First-principles data

| formula | symmetry | method | computed band-gap energy [eV] |
|---|---|---|---|
| Li<sub>3</sub>Y<sub>6</sub>Al<sub>2</sub>In | Immm, No. 71 | PBEsol | 0.00 |